solid Ti(C5Me5)(C3H3N2)3 (C3H3N2 has SMILES c1cn[n-]c1), 4 formula units per primitive cell of the C2/c molecular crystal / r2SCAN+rVV10//rev-vdW-DF2 (remark: the same calculation in rev-vdW-DF2 missed its lab check on differences between like compounds) / sublimation energy at 0 K without ZPE 151.3 kJ mol⁻¹ / enthalpy of sublimation at 298 K, estimated as the static sublimation energy minus 2RT 146.3 kJ mol⁻¹
H-passivated AlN(0001) (2×2) surface with N adatoms, reaction NH2(g) + H* → NH3(g) (abstraction by a radical) at a surface N adatom, cell cross-section 1.00 nm² parallel to the surface / r2SCAN+rVV10 (remark: not checked against measurements; the surface has already gained unpaired spins) / adsorption energy prior to reaction, negative for binding -1.99 eV
clean (0001) surface of ruthenium, reaction PhSH → S* + C6H5* + H* (in which further bonds part too; PhSH = benzenethiol), cell footprint 1.01 nm² / optB88-vdW//r2SCAN+rVV10 (remark: r2SCAN+rVV10 missed its lab check on barriers) / activation barrier relative to the adsorbed state 0.41 eV / transition-state energy relative to the separated reactants -2.35 eV
Mo(110) at a terrace loading of 8.0 F/nm², etch step *MoF3 + *F → MoF4(g) (the Mo is an adatom, and takes F from the terrace), simulation cell with a 1.12 nm² cross-section parallel to the surface / RPBE//r2SCAN+rVV10 (remark: not checked against measurements; the open-shell product is less sure) / reaction energy to the separated products 1.67 eV / desorption energy (E_des) of the gas-phase product 1.99 eV
a-InGaZnO₄ (low density, 5.24 g/cc), O atom (neighbours Ga at 1.75 Å (which has 3 O), Zn at 1.98 Å (5 O), Zn at 2.01 Å (4 O); 3.06 Å from the defect) at an O vacancy (charge +2; the missing O was bonded to 2 Ga and 1 Zn; nearest metals Ga at 2.3 Å, Ga at 2.8 Å, Zn at 3.4 Å and In at 4.0 Å) / HSE06 ΔSCF on r2SCAN geometries (remark: not checked against measurements; a learned potential made the glass; without the cell's charged background, about 0.2 eV higher per unit of positive charge) / O 1s core-level binding energy shift relative to the O average in the defect-free film 0.09 eV
the gas-phase dissociation NH2OH⁺ → NH2⁺ + OH, parent molecule: hydroxylamine / ωB97M-V//ωB97X-D3(BJ) (remark: not checked against measurements) / energy of dissociation at 0 K 4.73 eV
β-Si₃N₄(0001) with 6.0 OH/nm² and 6.0 NH/nm², reaction O-H* + MoCl5 → O-MoCl4* + HCl, cell footprint 1.50 nm² / r2SCAN+rVV10 (remark: the slab has a lower form) / Bader partial charge on the reacting O atom in the transition-state structure -1.33 e / Bader partial charge on the reacting H atom in the transition-state structure 0.50 e / Bader partial charge on the reacting Mo atom in the transition-state structure 2.18 e / Bader partial charge on the reacting Cl atom in the transition-state structure -0.49 e
pre-reactive complex for the protonolysis reaction WOF₄ + CH₃OH → WO(CH₃O)F₃ + HF in the gas phase, spin singlet / ωB97M-V//ωB97X-D3(BJ) (remark: not checked against measurements) / ΔH(298 K) relative to separated reactants -88.5 kJ mol⁻¹
In-Ga-Zn oxide (amorphous, 1:3:2 metal atomic ratio), O atom (bonded to 1 In, 1 Ga and 1 Zn; 2.99 Å from the defect) at an O vacancy (charge 0; the missing O was bonded to 2 In, 1 Ga and 1 Zn; nearest metals In at 1.4 Å, Ga at 1.6 Å, In at 2.5 Å, Zn at 2.6 Å and Ga at 3.7 Å) / DFT (r2SCAN) (remark: such values missed their lab check; a learned potential made the glass) / ¹⁷O C_Q 5.39 MHz / electric field gradient asymmetry parameter 0.08
AlAs, Ba incorporated on the Al sublattice / hybrid DFT (HSE06) (remark: not checked against measurements) / maximum stable charge state 1 e / lowest thermodynamically stable charge state -1 e
the gas-phase dissociative electron attachment e⁻ + BFCl → BCl + F⁻ / CCSD(T)//ωB97X-D3(BJ) (remark: not checked against measurements) / thermochemical reaction threshold ΔE(0 K) 1.90 eV
H-terminated Si₀.₅Ge₀.₅(001)-(2×1) apart from the reaction site, pseudomorphically strained to Si (−2.0%), reaction Si2H6(g) → SiH3* + SiH3* (dissociative adsorption; SiH3 goes to the Si atom and SiH3 to the Ge atom) at the two atoms of one dimer (bare Si and bare Ge), cell cross-section 2.36 nm² parallel to the surface / HSE06-D3(BJ)//r2SCAN+rVV10 with a ωB97M-V cluster correction (remark: not checked against measurements; one random arrangement of the alloy) / adsorption energy prior to reaction, negative for binding -0.68 eV / reaction energy ΔE, separated reactants → product -2.50 eV
Si(110), with one H on each top Si atom, reaction Si-H* + SiCl4 → Si-SiCl3* + HCl, 1.25 nm² cell / optB88-vdW//r2SCAN+rVV10 (remark: r2SCAN+rVV10 missed its lab check on barriers) / activation barrier relative to the adsorbed state 2.67 eV / transition-state energy relative to the separated reactants 2.25 eV
amorphous In-Ga-Zn oxide (In:Ga:Zn = 2:1:2), Zn atom (bonded to 3 O; to 4 O without the defect; 1.71 Å from the defect) at an O vacancy (charge 0; the missing O was bonded to 2 In and 2 Zn; nearest metals Zn at 1.6 Å, Zn at 1.7 Å, In at 1.9 Å, In at 2.6 Å and Ga at 3.4 Å) / DFT (r2SCAN) (remark: such values missed their lab check; a learned potential made the glass) / electric quadrupole interaction constant C_Q(⁶⁷Zn) 18.6 MHz / electric field gradient asymmetry parameter 0.36
cubic AuAl₂ [No. 225], Cl trapped at a vacancy of Au / DFT (r2SCAN) (remark: not checked against measurements; it has a very soft mode at the vacancy, so its vibrations are rough) / base-10 logarithm of the number of vacancies per host atom needed to bind half of the chlorine atoms at 100 °C -40.1 / base-10 logarithm of the number of vacancies per host atom needed to bind half of the chlorine atoms at 400 °C -22.6 / base-10 logarithm of the number of vacancies per host atom needed to bind half of the chlorine atoms at 800 °C -14.5
adsorbed CH₃N(C)CH₂CH₂NCH₂ on Al/Ni-terminated NiAl(110) / rev-vdW-DF2 / d_min(C–Ni), adsorbate C to surface Ni 1.92 Å / d_min(C–Al), adsorbate C to surface Al 2.17 Å / d_min(N–Al), adsorbate N to surface Al 1.91 Å / d_min(N–Ni), adsorbate N to surface Ni 2.04 Å / d_max(C-N) within the adsorbate 1.47 Å / C–C bond length in the adsorbate 1.54 Å
bare Pnma-NiSi(010) (shortest cell edge along b), Ni atom (in C3NiO3; bonded to 3 C, and to Si and 2 Ni of the surface) of reacted Ni(CO)4 (split into C3NiO3 (on Ni and Si) and CO (on Ni)), surface coverage 0.89 nm⁻² / RPBE ΔSCF on r2SCAN+rVV10 geometries (remark: not checked against measurements; the thin slab distorts; the surface is metastable, as it has a lower form; other products may be lower; less sure for a transition metal in a compound) / Ni 2p3/2 CLS relative to Ni coordinated to 4 C in an isolated Ni(CO)₄ molecule, with the pre-adsorption surface work function added -2.95 eV
TaAs [I41md], free-standing 1.8 nm thick (112) film, 16 atomic layers, unlike faces with the top one Ta-terminated, 300 K, current along [1-10] / RPBE on rescaled r2SCAN geometries (remark: not checked against measurements; functionals differ widely on its moments) / ballistic conductance per unit width at E − E_F = -0.2 eV 1.90 G₀/nm / ballistic conductance per unit width at E − E_F = -0.1 eV 2.38 G₀/nm / ballistic conductance per unit width at E − E_F = +0.1 eV 3.16 G₀/nm / ballistic conductance per unit width at E − E_F = +0.2 eV 2.98 G₀/nm
gas-phase DEA reaction GeH(OH)₂ + e⁻ → Ge(OH)₂ + H⁻ / B2GP-PLYP-D3(BJ)//ωB97X-D3(BJ) (remark: not checked against measurements) / thermochemical reaction threshold ΔE(0 K) 0.51 eV
the gas-phase dissociative electron attachment e⁻ + WF2Cl4 → WFCl4⁻ + F / PBE0-D3(BJ)//ωB97X-D3(BJ) (remark: not checked against measurements) / thermochemical reaction threshold ΔE(0 K) 0.75 eV
bixbyite In₂O₃, complex of Ga incorporated on the In sublattice and a missing In atom, charge 0, spin 1/2, on the In site with 6 O at a mean 2.19 Å and the In site with 6 O at a mean 2.19 Å, about C1 symmetry, nucleus: In with 6 O at 2.10 to 2.47 Å, 3.33 Å from the atom with the most spin / r2SCAN on HSE06 geometries / ¹¹⁵In nuclear quadrupole coupling constant 269 MHz / net unpaired spin inside the atomic Voronoi polyhedron -0.001 electrons
gas-phase reaction WBr3 → WBr2 + Br / r2SCAN-D4//PBE0-D3(BJ) (remark: a ground state's spin is unsure) / bond dissociation enthalpy, ΔH_298 370.9 kJ mol⁻¹
one excess Ir atom in methyl-terminated silicate glass (SiCOH) having 2 methyl groups per 3 Si atoms, defect charge -1, energetically preferred site of each cell, arithmetic mean over cells / DFT (r2SCAN) (remark: this method missed its lab check; the glass is a bond-switching model) / nearest-neighbor distance of Ir 1.69 Å
a parallel bilayer of BN in Ab Bc stacking, under a vertical pressure of 2 GPa, sites lettered from the bottom, anions in capitals / DFT (LDA) (remark: not checked against measurements) / E_v vs. top-surface vacuum level -5.945 eV / conduction band minimum relative to the top vacuum level -1.682 eV